* monoclinic CsPbVSe4 (P21/m): r²SCAN+rVV10 mean atomic volume 31.9 Å³ per atom
* orthorhombic SrCaPt2Sn4 (Amm2): DFT-r2SCAN mean atomic volume 24.1 Å³ per atom